DFT results

* orthorhombic AlIn2GaTe4 (I222): HSE (remark: doubtful: it includes the strain energy of another functional's geometry) ΔE_mix vs. I-42m In3GaTe4 and I-42m Al3GaTe4 70.89 meV per atom
* Al2InGaTe4 (I222): LDA (remark: doubtful: it includes the strain energy of another functional's geometry) ΔE_mix vs. I-42m In3GaTe4 and I-42m Al3GaTe4 -41.95 meV per atom